First-principles data

Crystal & Space group & System & Functional & Remark & Result \\
\hline
SnGeS3 & P21/c & - & LDA & - & orientationally averaged effective hole mass (harmonic average) 0.875 m0 \\
LaPt2Si2 & Fmmm & - & MS0 & - & cell volume per atom 17.9 Å3/atom \\
intermetallic Pt$_{2}$SnBi & P$\bar{6}$m2 & (11$\bar{2}$0) facet, film 8.5 angstroms in thickness & AM05 & - & calculated E$_{g}$ 0.00 eV \\
intermetallic Ta$_{3}$Pt$_{4}$ & I4/mmm & (110) facet, film 4.7 angstroms in thickness & HSE06 & - & calculated E$_{g}$ 0.00 eV \\
Hf2GaC & R3m & neutral Hf vacancy (site 2 of 2), 28-atom cell & HSE06 & - & density of states N(E) averaged over approximately E$_{F}$ ± 0.4 eV 0.336 states/eV per atom \\
intermetallic MnCu$_{3}$Al$_{4}$ & P4/mmm & - & r2SCAN & - & unit cell dimension a 2.863 Å; unit cell dimension c 12.76 Å; D$_{calc}$ 5.613 g/cm³; average nearest-neighbor distance ⟨d$_{NN}$⟩ 2.567 Å; separation of the closest pair of atoms 2.548 Å \\
Sc$_{2}$Zn$_{2}$O$_{5}$ (scandium zinc oxide) & R3m & Pb incorporated on the Sc sublattice (5-fold site), 1-in-8 replacement & PBEsol & doubtful & ΔE$_{sub}$ 8.25 eV \\
intermetallic Ca$_{4}$Mg$_{6}$Zn$_{3}$In & P1 & - & HSE06 & - & ΔE$_{f}$ -0.18 eV atom⁻¹ \\
BaCu$_{2}$P$_{4}$ (barium copper phosphide) & Fddd & O incorporated on the P sublattice, 1-in-24 replacement & GAM & - & density of states N(E) averaged over approximately E$_{F}$ ± 0.4 eV 0.169 states/eV per atom \\
Ge$_{4}$S$_{2}$SeTe & R3m & (11$\bar{2}$0) facet, film 5.9 angstroms in thickness & HSE06 & - & ionisation energy 5.33 eV \\
Ba$_{2}$MoWO$_{6}$ (barium molybdenum tungsten oxide) & Fm$\bar{3}$m & - & WC & - & calculated E$_{g}$ 0.00 eV \\
CoNiTe4 & C2/m & (010) surface, 7.7 Å film & rMS-RPBEl & - & workfunction 4.51 eV \\
VCrFe & P4/nmm & (100) surface, 5.7 Å film & PET-OMat-S (machine-learned potential) & - & surface energy σ 3.03 J/m^2 \\
MgCd$_{5}$S$_{6}$ (magnesium cadmium sulfide) & R3 & Sb incorporated on the S sublattice (site 4 of 4), 4.17% Sb substitution & SOGGA & - & net μ$_{spin}$ per cell 0.996 Bohr magnetons; maximum site-projected spin moment 0.205 Bohr magnetons \\
TaMo3Rh2Co2 & Fmm2 & - & GAM & - & ΔE$_{f}$ 0.01 eV atom⁻¹ \\
In3PSb2 & P-3m1 & (11-20) surface, 8.0 Å film & r2SCAN & - & density of states N(E) averaged over approximately E$_{F}$ ± 0.2 eV 0.485 states/eV per atom \\
CoNiSi$_{4}$ (cobalt nickel silicide) & Pmmn & (100) facet, film 7.5 angstroms in thickness & PBEsol & - & surface energy σ 1.77 J/m^2 \\
Li7AuN2 & Cmmm & - & r2SCAN & - & unit cell dimension a 6.385 Å; unit cell dimension b 10.41 Å; unit cell dimension c 3.836 Å \\
HfCr$_{3}$Zn$_{2}$N$_{2}$ (hafnium chromium zinc nitride) & Cm & - & PBEsol & - & density of states N(E) averaged over approximately E$_{F}$ ± 0.4 eV 0.656 states/eV per atom; spin polarization near the Fermi level 15.76 %; maximum site-projected spin moment 1.530 Bohr magnetons; energy of mixing ΔE$_{mix}$ (reference states: Cr$_{2}$ZnN and Hf$_{2}$ZnN, both in space group P63/mmc) 42.86 meV/atom \\
Y$_{2}$NBi & P4/nmm & (100) facet, film 9.0 angstroms in thickness & HSE06 & - & ionisation energy 3.41 eV \\
WRuGe2 & Fm-3m & (110) surface, 8.6 Å film & HSE06 & - & workfunction 4.48 eV \\
intermetallic MgCu$_{5}$ & - & film, in (110) orientation,, thickness ≈ 10 Å, indexed as {311} in the underlying cubic cell, Pd substituted for the outermost Cu & SOGGA & - & workfunction 4.68 eV \\
HfZrN & P3m1 & C substituting for N, 1 in 9 & PBEsol & - & density of states N(E) averaged over approximately E$_{F}$ ± 0.4 eV 0.755 states/eV per atom \\
La$_{5}$P$_{4}$As & Immm & (001) facet, film 10.6 angstroms in thickness & r2SCAN & - & density of states N(E) averaged over approximately E$_{F}$ ± 0.2 eV 0.256 states/eV per atom \\